DFT results

We ran r²SCAN-D4//ωB97X-D3(BJ) on the gas-phase ion-pair formation e⁻ + GaCl(NMe2) → Ga(NMe2)⁺ + Cl⁻ + e⁻ (remark: not checked against measurements) and found that its 0 K thermochemical threshold energy is 6.42 eV. When Ga in place of one Al atom 2.3 Å below the Al-terminated θ-CuAl2(001) surface is calculated with RPBE on rescaled rev-vdW-DF2 geometries (remark: the same calculation in rev-vdW-DF2 missed its lab check on pure metals), the E_subst for Ga replacing Al, with μ(Ga) = E(GaH3, gas) − (3/2)E(H2, gas) and μ(Al) = E(solid Al) per atom is -0.98 eV and the ΔE_seg (this site minus the equivalent site at 4.7 Å depth) is 0.00 eV. We ran r²SCAN+rVV10 on an F atom (bonded to Si of the surface) of reacted PF5 (split into F4HOP (with OH from the slab, with no bond to the surface) and F (on Si)) on α-cristobalite SiO2(101) with 4.9 single silanols per nm² (coverage 0.61 per nm²) (remark: other products may be lower) and found that its length of the F-Si bond to the substrate is 1.58 Å and its vertical offset Δz from the highest non-H atom of the pre-adsorption surface is -0.4 Å. We ran r²SCAN+rVV10 on a free-standing (-111) film of 5 cation layers cut from monoclinic (P21/c) HfO2 (with 1 × (O replaced by 2 Cl) on each face per 44 Å² cell) (remark: not checked against measurements) and found that its mean bond length of surface chlorine with 2 cation neighbours is 2.64 Å, its avg. Bader charge of surface Cl (CN = 2) is -0.68 e, its mean bond length of surface oxygen with 3 cation neighbours is 2.11 Å, its avg. Bader charge of surface O (CN = 3) is -1.30 e, its mean bond length of surface oxygen with 4 cation neighbours is 2.17 Å and its avg. Bader charge of surface O (CN = 4) is -1.33 e. We ran RPBE-D3//r²SCAN+rVV10 on SO2 on Si(100)-(2×1) bearing an OH–H pair on every dimer in the same-side (non-alternating) arrangement along the row (coverage 0.85 per nm², reacted: 2 of its O on 1 Si, inserted into a surface bond, and in the surface 1 Si-Si bond opened) (remark: not checked against measurements; other products may be lower) and found that its reactive adsorption energy from the gas (negative if exothermic) is -1.23 eV. When gaseous Cu(acac)(PH3) (name: (acetylacetonato)(phosphine)copper) is calculated with r²SCAN-D4//ωB97X-D3(BJ) (remark: not checked against measurements; the double hybrid and the other functionals disagree), the IP_vert is 7.22 eV and the adiabatic ionization energy is 6.91 eV. When an O atom (bonded to 2 In and 1 Ga; to 3 In and 1 Ga without the defect; 2.94 Å from the defect) at an O vacancy holding one H (charge +1; as H on metal; the missing O was bonded to 1 In, 1 Ga and 2 Zn; nearest metals Zn at 1.8 Å, In at 2.2 Å, Zn at 2.3 Å, Zn at 3.0 Å and Ga at 3.1 Å) in amorphous InGaZnO4 (cooled at 3 K/ps) is calculated with DFT-r2SCAN (remark: not checked against measurements; a learned potential made the glass; without the cell's charged background, about 0.2 eV higher per unit of positive charge; with the core hole its sign may differ), the initial-state chemical shift of the O 1s binding energy from its mean in the defect-free film is -0.08 eV and the initial-state contribution to the O 1s binding energy shift, referenced to the same atom with no defect present is -0.29 eV. We ran transition-state theory on rev-vdW-DF2//r²SCAN+rVV10 (no better than guessing on published processes) on the initial uptake of MoO2Cl2 after the inhibitor butylphosphonic acid (100 Pa; a full layer wherever it stays) on bare Mo(110) vs. a-SiO2 (4.1 OH/nm²) (10 Pa precursor partial pressure) (remark: this method missed its lab check on sticking probabilities; first steps on ideal surfaces, not a film's selectivity; one patch of a glass that a learned potential made; the slab has a lower form; this approach missed its lab check on selectivity) and found that its decadic logarithm of the uptake rate ratio r(Mo(110))/r(SiO2) at 250 °C is -26.2. When N at the Ir(111)/TaN(0001) coincidence interface with Ta-terminated WC-type TaN (Γ = 1/1.02 atoms/nm², 16:13 interface supercell, twisted by 13.9°, TaN lattice strained 2.7% and 2.7%) is calculated with DFT-PBEsol (remark: the same calculation in r2SCAN missed its lab check; an idealized interface, with no sites tried inside the TaN; the conductor would break within itself first), the change in ideal work of separation per segregant atom, Rice-Wang thermodynamic model, segregant on the TaN fracture surface (negative if embrittling) is -2.48 eV. When an Al vacancy in α-Al2O3 (R-3c) (total magnetic moment 1 μB for q = -2 and 0 μB for q = -3) is calculated with DFT-r2SCAN (remark: less sure for a partly filled level; from an extrapolated curve; such barriers missed their lab check, and real ones can be far lower), the classical barrier for hole capture at charge state -3 (configuration-coordinate diagram) is 0.26 eV. When O3 on Ru(10-15) is calculated with detailed balance with unit sticking on rev-vdW-DF2 (remark: this method missed its lab check on binding energies; some starts fell apart, so it may be short-lived), the base-10 logarithm of the desorption rate constant in s⁻¹ at 200 °C is -26.2, the base-10 logarithm of the desorption rate constant in s⁻¹ at 300 °C is -18.9 and the base-10 logarithm of the desorption rate constant in s⁻¹ at 400 °C is -13.8. When the decomposition of SiHF3* into SiF3* and H* over the Mo/Si-terminated (110) facet of MoSi2 in its tetragonal phase is calculated with harmonic transition-state theory on rev-vdW-DF2 (remark: this method missed its lab check on barriers; it probably has a faster way to split; DFT didn't follow the whole path; an earlier saddle may be higher), the 200 °C forward rate constant, log10(k/s⁻¹) is 3.0, the 300 °C forward rate constant, log10(k/s⁻¹) is 4.7, the 400 °C forward rate constant, log10(k/s⁻¹) is 5.9, the log10(k_rev/s⁻¹) at 300 °C, per site at unit coverages is 2.8 and the log10 of the reactive uptake coefficient per gas-surface collision at T = 300 °C is -2.0. When monoclinic (P21/c) HfO2 with Lu on 6.25% of the cation sites and Nb on 6.25% of the cation sites (stress-free, one quasi-random Hf28Lu2Nb2O64 cell) is calculated with r²SCAN+rVV10, the mean static dielectric constant at fixed strain is 18.2, the smallest eigenvalue of the static εr tensor at zero strain change is 14.7, the second-largest principal static permittivity at constant strain is 19.1 and the largest principal static εr at constant strain is 20.7. We ran HSE06 on r²SCAN geometries on an In atom (bonded to 5 O; to 6 O without the defect; 2.65 Å from the defect) at an O vacancy (charge 0; the missing O was bonded to 2 In and 2 Ga; nearest metals Ga at 1.8 Å, In at 1.9 Å, Ga at 2.2 Å, In at 2.7 Å and Ga at 3.3 Å) in amorphous ternary oxide containing indium and gallium in a mole ratio of 3 to 1 (remark: such values missed their lab check, which had only other elements; a learned potential made the glass; it may ionize in a larger cell) and found that its quadrupole coupling constant C_Q of ¹¹⁵In is 276 MHz. We ran RPBE on a regular Hf-O bond near the interface of orthorhombic Hf0.5Zr0.5O2(100) on amorphous SiO2 (0.2 Å into the orthorhombic Hf0.5Zr0.5O2 from interface 1, total charge 0, reaction: among the atoms of Hf-O + H2O, a step that breaks Hf-O, O-Si and O-H and forms O-H) (remark: one path at one site in one model; not checked against measurements) and found that its total-energy change from initial to final state is 0.12 eV. When the homogeneous gas-phase silylation step SiH2Cl2 + Si2H6 → SiH3SiHCl2 + SiH4 is calculated with PW6B95-D3(BJ)//ωB97X-D3(BJ) (remark: not checked against measurements), the 298 K reaction enthalpy is -0.1 kJ/mol. When a Co dopant on a C site in 4H-CSi (4H, C(k) site, q = -1, off-center Co (vacancy-interstitial-like), no phonon-carrier scattering, n_def = 1×10²⁰ cm⁻³, orientational average) is calculated with HSE06 (partly with r²SCAN force constants) + T-matrix and Boltzmann transport (remark: the same calculation in r2SCAN missed its lab check on dopants that give free carriers; the defect's scattering is probably a little low; from a small supercell, whose images affect the defect strongly), the suppression of the phonon thermal conductivity at room temperature is 67 % and the defect contribution to the thermal resistivity at room temperature is 4.4 m K/kW. We ran r²SCAN ΔSCF on r²SCAN+rVV10 geometries on an N atom (bonded to 2 C and Zr, and to Al of the surface) of intact adsorbed ZrCp(NMe2)3 on clean (110) surface of RuAl (at a coverage of 1.00/nm²) (remark: not checked against measurements) and found that its N 1s core-electron binding energy shift ΔCEBE relative to N with 2 C and Zr as bonded neighbours in ZrCp(NMe2)3 vapour, after adding the work function of the surface without the adsorbate is 0.24 eV, its initial-state part of the N 1s shift (relative to N bonded to 2 C and Zr in gaseous ZrCp(NMe2)3, after adding the adsorbate-free surface's work function) is 2.30 eV and its final-state (screening) part of the N 1s shift (relative to N bonded to 2 C and Zr in gaseous ZrCp(NMe2)3, after adding the adsorbate-free surface's work function) is -2.06 eV. When the reaction C5HF6O2* + H2 → Hhfac + H* at a full inhibitor layer of hexafluoroacetylacetone (enol) (bound by Hhfac → C5HO2F6* + ½ H2; 2.0 per nm²) on bare W(110) (1.48 nm² cell, gas at 10 Pa) is calculated with transition-state theory on rev-vdW-DF2//r²SCAN+rVV10 (remark: r2SCAN+rVV10 missed its lab check on layers' densities and losses), the log10(k_−1/s⁻¹) for the reverse step at 250 °C is 9.6, the Ea for desorption of the gaseous product (Arrhenius, 250 °C) is 2.79 eV, the log10 of the first-order rate constant for desorption of the gaseous product in s⁻¹ at 250 °C is -6.9 and the lg of the reactive collision probability at the surface at 250 °C is -26.9. When the reaction Mo((CH3)3CN)2Cl2* + O* → Mo(CH3C(CH2)(CH3)N)((CH3)3CN)Cl2* + OH* on Mo(110) is calculated with harmonic transition-state theory on RPBE//rev-vdW-DF2, the log10 of the forward rate coefficient in s⁻¹ per surface site at 200 °C, for unit coverages of the reactants is -7.2, the log10 of the forward rate coefficient in s⁻¹ per surface site at 300 °C, for unit coverages of the reactants is -3.9, the log10 of the forward rate coefficient in s⁻¹ per surface site at 400 °C, for unit coverages of the reactants is -1.5 and the log10(k_rev/s⁻¹) at 300 °C, per site at unit coverages is 5.6. We ran DFT-r2SCAN on an extra Bi atom in organosilicate glass (SiCOH) whose bridges are one-quarter CH2 (charge q = +2, EF − E_VBM = Eg/2, mean of the per-cell minimum-energy sites) (remark: not checked against measurements; the glass is a bond-switching model) and found that its heat of solution relative to bulk Bi is 5.42 eV and its dissolution energy with respect to a free Bi atom is 3.14 eV. We ran r²SCAN + Landauer transport on magnesium at the Σ5 [001](210) symmetrical tilt grain boundary in fcc copper (dopant on Cu site, 1.17 dopant atoms/nm²) (remark: this method missed its lab check on pure metals' clean boundaries; may not be converged) and found that its added area-specific resistance vs. the undoped boundary is 0.011 fΩ m², its area-specific resistance is 0.152 fΩ m², its mean reflection coefficient for electrons is 15.0 % and its Landauer–Büttiker conductance per unit area is 0.9838 ×10¹⁵ S/m². We ran RPBE//rev-vdW-DF2 on adsorbed CN on Si-terminated Mo5Si3(110) (remark: the same calculation in rev-vdW-DF2 missed its lab check) and found that its ΔEf (vs. CH4(g), NH3(g), H2(g)) is 2.40 eV. When an ordered monolayer of the thiol C12H10S (R-SH → RS* + H*, R = biphenyl-4-yl, H* on a surface anion) on bare anatase TiO2(101) slab (surface density 2.58 molecules per nm², 1 in each cell) is calculated with rev-vdW-DF2 (remark: not checked against measurements), the grafting energy per molecule from the vapour onto the ungrafted surface (favourable when negative) is -1.33 eV and the SAM formation energy per area vs the unfunctionalized surface and gas-phase precursor (favorable when negative) is -3.4 eV/nm².